Compound	Symmetry	System	Method	Remark	Result
wurtzite aluminum nitride	P6_3mc	silicon at the aluminum position paired with an aluminum vacancy (Si_Al–V_Al), charge +1, spin 3/2, about C1 symmetry, nucleus: N with 3 Al at 1.87 to 1.89 Å, 3.52 Å from the atom with the most spin, mean of 2 alike	DD-PBE0 on HSE06 geometries	the ground state is unsure	isotropic ¹⁴N hfcc 8.96 MHz; ¹⁴N dipolar HFCC A_dip (A∥ = A_iso + 2A_dip) 12.4 MHz; ¹⁴N nuclear quadrupole coupling constant 5.50 MHz; atomic spin population (Voronoi partitioning) 0.823 electrons
4H-silicon carbide	P6_3mc	chlorine at the carbon position paired with nitrogen at the carbon position (Cl_C–N_C), 4H polytype, charge +1, spin 1/2, on the hexagonal site of C and the hexagonal site of C, about C1 symmetry, nucleus: N with 3 Si at 1.75 to 1.78 Å, part of the defect, 5.06 Å from the atom with the most spin	DD-PBE0 on HSE06 geometries	-	isotropic ¹⁴N hfcc 0.26 MHz; ¹⁴N dipolar HFCC A_dip (A∥ = A_iso + 2A_dip) 0.06 MHz; ¹⁴N nuclear quadrupole coupling constant -2.12 MHz; atomic spin population (Voronoi partitioning) 0.002 electrons
wurtzite gallium(III) nitride	P6_3mc	indium at the gallium position paired with a gallium vacancy (In_Ga–V_Ga), charge 0, spin 3/2, about Cs symmetry, nucleus: N with 3 Ga at 1.92 to 1.93 Å, 3.61 Å from the atom with the most spin, mean of 2 alike	HSE06	-	isotropic ¹⁴N hfcc 12.6 MHz; ¹⁴N dipolar HFCC A_dip (A∥ = A_iso + 2A_dip) 12.2 MHz; ¹⁴N nuclear quadrupole coupling constant 3.84 MHz; η_EFG 0.04; atomic spin population (Voronoi partitioning) 0.799 electrons; PAW-sphere s spin population of the atom 0.023 electrons
h-BN	P63/mmc	B on N's site next to B on N's site, at the measured lattice, charge -1, spin 1/2, about Cs symmetry, nucleus: N with 3 B at 1.46 to 1.51 Å, 2.74 Å from the atom with the most spin, mean of 2 alike	PBEsol on HSE06 geometries	-	isotropic ¹⁴N hfcc 0.00 MHz; ¹⁴N dipolar HFCC A_dip (A∥ = A_iso + 2A_dip) 0.51 MHz; ¹⁴N nuclear quadrupole coupling constant 0.00 MHz; atomic spin population (Voronoi partitioning) 0.010 electrons
beta-silicon nitride	P6_3/m	carbon at the nitrogen position paired with a silicon antisite on the nitrogen site (C_N–Si_N), charge +1, spin 1/2, on the N site with 3 Si at a mean 1.73 Å and the N site with 3 Si at a mean 1.73 Å, about C1 symmetry, nucleus: N with 3 Si at 1.70 to 1.76 Å, 2.81 Å from the atom with the most spin	DD-PBE0 on HSE06 geometries	this charge is never the stable one	isotropic ¹⁴N hfcc 13.2 MHz; ¹⁴N dipolar HFCC A_dip (A∥ = A_iso + 2A_dip) 5.76 MHz; ¹⁴N nuclear quadrupole coupling constant -1.72 MHz; atomic spin population (Voronoi partitioning) 0.102 electrons
corundum (aluminum oxide)	-	hafnium at the aluminum position paired with nitrogen at the oxygen position (Hf_Al–N_O), charge -1, spin 1/2, about C1 symmetry, nucleus: N with 3 Al at 1.82 to 1.92 Å and 1 Hf at 2.05 Å, part of the defect, 2.05 Å from the atom with the most spin	PBEsol on HSE06 geometries	-	isotropic ¹⁴N hfcc 1.15 MHz; ¹⁴N dipolar HFCC A_dip (A∥ = A_iso + 2A_dip) 0.24 MHz; ¹⁴N nuclear quadrupole coupling constant -1.27 MHz; atomic spin population (Voronoi partitioning) 0.001 electrons